Compound, System, Method, Remark, Result
an isolated pair of neutral N and Os atoms, "lowest electronic state found, relative to the separate atoms", scalar-relativistic Hartree-Fock, not checked against measurements, E_int at R = 0.5 Å 798.3 eV; E_int at R = 0.6 Å 440.3 eV; E_int at R = 0.7 Å 245.1 eV
an isolated pair of neutral Ne and Au atoms, "lowest electronic state found, relative to the separate atoms", scalar-relativistic r2SCAN, not checked against measurements, E_int at R = 0.6 Å 660.0 eV; E_int at R = 0.7 Å 385.7 eV; E_int at R = 0.8 Å 235.2 eV; E_int at R = 0.9 Å 146.9 eV; E_int at R = 1 Å 92.91 eV; E_int at R = 1.1 Å 59.38 eV
an isolated pair of neutral F and Sn atoms, "lowest electronic state found, relative to the separate atoms", scalar-relativistic CCSD(T), not checked against measurements, E_int at R = 0.5 Å 902.9 eV; E_int at R = 0.6 Å 506.5 eV; E_int at R = 0.7 Å 299.3 eV; E_int at R = 0.8 Å 185.1 eV; E_int at R = 0.9 Å 117.8 eV; E_int at R = 1 Å 73.87 eV
isolated neutral He–Cu diatomic system, "lowest electronic state found, relative to the separate atoms", scalar-relativistic CCSD(T), not checked against measurements, E_int at R = 0.05 Å 11415.8 eV; E_int at R = 0.07 Å 7174.2 eV; E_int at R = 0.1 Å 4215.9 eV; E_int at R = 0.125 Å 2954.6 eV; E_int at R = 0.15 Å 2168.6 eV; E_int at R = 0.2 Å 1258.6 eV
isolated neutral K–Mo diatomic system, "lowest electronic state found, relative to the separate atoms", scalar-relativistic r2SCAN, not checked against measurements, E_int at R = 2 Å 3.060 eV; E_int at R = 2.2 Å 1.581 eV; E_int at R = 2.4 Å 0.727 eV; E_int at R = 2.6 Å 0.186 eV; E_int at R = 2.8 Å -0.156 eV; E_int at R = 3 Å -0.362 eV
isolated neutral Sc–Ba diatomic system, "lowest electronic state found, relative to the separate atoms", scalar-relativistic MP2, not checked against measurements, E_int at R = 0.4 Å 3591.1 eV; E_int at R = 0.45 Å 2623.9 eV; E_int at R = 0.5 Å 1936.0 eV; E_int at R = 0.6 Å 1073.5 eV; E_int at R = 0.7 Å 640.1 eV; E_int at R = 0.8 Å 409.2 eV
isolated neutral Rh–Os diatomic system, "lowest electronic state found, relative to the separate atoms", scalar-relativistic MP2, "not checked against measurements; less sure, as one determinant describes the pair poorly", E_int at R = 1 Å 239.9 eV
isolated neutral Zr–Sn diatomic system, "lowest electronic state found, relative to the separate atoms", scalar-relativistic MP2, not checked against measurements, E_int at R = 0.4 Å 5517.4 eV; E_int at R = 0.5 Å 2894.8 eV; E_int at R = 0.6 Å 1674.9 eV; E_int at R = 0.7 Å 993.6 eV; E_int at R = 0.8 Å 590.4 eV; E_int at R = 0.9 Å 363.6 eV
isolated neutral Li–Hg diatomic system, "lowest electronic state found, relative to the separate atoms", scalar-relativistic ωB97M-V, not checked against measurements, E_int at R = 0.125 Å 9862.5 eV; E_int at R = 0.15 Å 6999.1 eV; E_int at R = 0.2 Å 3879.5 eV; E_int at R = 0.25 Å 2390.0 eV; E_int at R = 0.3 Å 1580.5 eV; E_int at R = 0.35 Å 1086.4 eV
an isolated pair of neutral Ag and Hf atoms, "lowest electronic state found, relative to the separate atoms", scalar-relativistic r2SCAN, "not checked against measurements; lacks spin-orbit coupling, which matters here", E_int at R = 1.1 Å 147.9 eV; E_int at R = 1.2 Å 93.72 eV; E_int at R = 1.3 Å 59.79 eV; E_int at R = 1.4 Å 38.10 eV; E_int at R = 1.5 Å 24.22 eV; E_int at R = 1.6 Å 15.30 eV
an isolated pair of neutral S and Pd atoms, "lowest electronic state found, relative to the separate atoms", scalar-relativistic CCSD(T), not checked against measurements, E_int at R = 1.2 Å 37.52 eV; E_int at R = 1.3 Å 22.39 eV; E_int at R = 1.4 Å 12.75 eV; E_int at R = 1.5 Å 6.544 eV; E_int at R = 1.6 Å 2.575 eV; E_int at R = 1.8 Å -1.385 eV
isolated neutral Ga–Ta diatomic system, "lowest electronic state found, relative to the separate atoms", scalar-relativistic PBE0, not checked against measurements, E_int at R = 0.8 Å 448.0 eV; E_int at R = 0.9 Å 270.3 eV